Simulation summary

PBEsol ΔSCF on r2SCAN+rVV10 geometries run on amorphous Al2O3 surface with F at an areal density of 7.2 atoms/nm², surface Al atom (bonded to F and 4 O, and to Cl of the adsorbate; 1.9 Å below the adsorbate-free surface's top heavy atom) beside intact adsorbed SiHCl3, coverage = 0.90/nm2 (remark: its lab check passed, but had no case like this; one small patch, and a learned potential made the glass; the surface is metastable, as it has a lower form; its calibration, in a metal, may not carry over; at best metastable, as a reacted form is lower) finished: Al 2p3/2 core ionization energy (relative to the vacuum level of the surface with no adsorbate, calibrated using one experimental peak) = 81.58 eV
PBEsol ΔSCF on r2SCAN+rVV10 geometries run on α-cristobalite SiO2 (101) with silanol number α_OH = 4.9 nm⁻² (single silanols), Al atom (bonded to 3 C, and to O of the surface) of intact adsorbed Al(tBu)3, coverage = 0.61/nm2 (remark: its lab check passed, but had no case like this; its calibration, in a metal, may not carry over) finished: Al 2p3/2 core ionization energy (relative to the vacuum level of the surface with no adsorbate, calibrated using one experimental peak) = 77.53 eV
PBEsol ΔSCF on r2SCAN+rVV10 geometries run on Ge(100)(2×1) with 0.5 ML OH and 0.5 ML H paired on each dimer, with OH confined to one side of the row, Al atom (in C4H10AlO; bonded to O and C, and to 2 O of the surface) of the adsorbed product of the step O-H* + AlMe2(OiPr) → O-AlMe(OiPr)* + CH4, coverage = 0.78/nm2 (remark: its lab check passed, but had no case like this; its calibration, in a metal, may not carry over; the product may have lower forms) finished: Al 2p3/2 core ionization energy (relative to the vacuum level of the surface with no adsorbate, calibrated using one experimental peak) = 77.71 eV
r2SCAN ΔSCF on r2SCAN+rVV10 geometries run on hydroxylated cubic bixbyite Y2O3(111) (3.1 bridging OH/nm²), Al atom (in C2H6Al; bonded to 2 C, and to 2 O of the surface) of the adsorbed product of the step O-H* + AlMe3 → O-AlMe2* + CH4, coverage = 0.52/nm2 (remark: its lab check passed, but had no case like this; its calibration, in a metal, may not carry over; the product may have lower forms) finished: Al 2p3/2 core ionization energy (relative to the vacuum level of the surface with no adsorbate, calibrated using one experimental peak) = 76.59 eV
RPBE ΔSCF on r2SCAN+rVV10 geometries run on adsorbate-free Ta(110), Al atom (in CH3Al; bonded to C, and to 4 Ta of the surface) of the adsorbed product of the step AlMe2* → AlMe* + Me* (earlier: AlMe3 monomer dissociates at its bond to Me), coverage = 0.81/nm2 (remark: its lab check passed, but had no case like this; its calibration, in a metal, may not carry over; the product may have lower forms) finished: Al 2p3/2 BE (vs. E_F, one-point calibration to experiment) = 72.02 eV
HSE06 ΔSCF on r2SCAN+rVV10 geometries run on AlN(0001) with 3/4 ML of F (1 ML = one per top-layer Al atom), surface Al atom (bonded to 3 N, and to N of the adsorbate; 1.9 Å below the adsorbate-free surface's top heavy atom) beside intact adsorbed aniline, coverage = 1.00/nm2 (remark: its lab check passed, but had no case like this; the slab has an unscreened polarization field; the slab's own field lowers the top's lines by roughly 0.55 eV against the substrate's; its calibration, in a metal, may not carry over; a bond of the surface opens) finished: Al 2p3/2 core ionization energy (relative to the vacuum level of the surface with no adsorbate, calibrated using one experimental peak) = 80.11 eV
PBEsol ΔSCF on r2SCAN+rVV10 geometries run on Si(100)(2×1) with 0.5 ML OH and 0.5 ML H paired on each dimer, with OH confined to one side of the row, Al atom (bonded to 3 N, and to O of the surface) of intact adsorbed Al(NMe2)3, coverage = 0.85/nm2 (remark: its lab check passed, but had no case like this; the surface is metastable, as it has a lower form; its calibration, in a metal, may not carry over; at best metastable, as a reacted form is lower) finished: Al 2p3/2 core ionization energy (relative to the vacuum level of the surface with no adsorbate, calibrated using one experimental peak) = 77.34 eV
r2SCAN ΔSCF on r2SCAN+rVV10 geometries run on hydroxylated monoclinic HfO2(001) surface (7.6 bridging OH/nm²), Al atom (bonded to 3 Cl, and to O of the surface) of intact adsorbed AlCl3, coverage = 0.95/nm2 (remark: its lab check passed, but had no case like this; its calibration, in a metal, may not carry over; at best metastable, as a reacted form is lower) finished: Al 2p3/2 core ionization energy (relative to the vacuum level of the surface with no adsorbate, calibrated using one experimental peak) = 79.95 eV
PBEsol ΔSCF on r2SCAN+rVV10 geometries run on adsorbate-free Al(111), surface Al atom (bonded to 9 Al, and to Si of the adsorbate; 0.3 Å above the adsorbate-free surface's top heavy atom) beside intact adsorbed SiH2I2, coverage = 0.91/nm2 (remark: its lab check passed, but had no case like this) finished: Al 2p3/2 BE (vs. E_F, one-point calibration to experiment) = 72.65 eV, Al 2p3/2 chemical shift referenced to the substrate's own Al 2p3/2 line = 0.01 eV
HSE06 ΔSCF on r2SCAN+rVV10 geometries run on bare InAs(110), Al atom (in C2H6Al; bonded to 2 C, and to 2 As of the surface) of the adsorbed product of the step AlMe3 → AlMe2* + Me*, coverage 0.64 per nm² (remark: its lab check passed, but had no case like this; its calibration, in a metal, may not carry over; the product may have lower forms) finished: Al 2p3/2 core ionization energy (relative to the vacuum level of the surface with no adsorbate, calibrated using one experimental peak) = 77.80 eV
PBEsol ΔSCF on r2SCAN+rVV10 geometries run on clean (100) facet of the cubic polymorph of TaN (distorted structure), Al atom (bonded to 2 C and Cl, and to N of the surface) of intact adsorbed AlMe2Cl, coverage = 0.65/nm2 (remark: its lab check passed, but had no case like this; the thin slab distorts; the surface is metastable, as it has a lower form; the slab is probably too thin, so it may be 0.4 eV off; its calibration, in a metal, may not carry over) finished: Al 2p3/2 BE (vs. E_F, one-point calibration to experiment) = 73.99 eV
HSE06 ΔSCF on r2SCAN+rVV10 geometries run on bare β-Si3N4(0001), Al atom (in C4H10AlO; bonded to O and C, and to 3 N of the surface) of the adsorbed product of the step AlMe2(OiPr) → AlMe(OiPr)* + Me*, coverage 0.67 per nm² (remark: its lab check passed, but had no case like this; the surface is metastable, as it has a lower form; its calibration, in a metal, may not carry over; the product may have lower forms) finished: Al 2p3/2 core ionization energy (relative to the vacuum level of the surface with no adsorbate, calibrated using one experimental peak) = 79.85 eV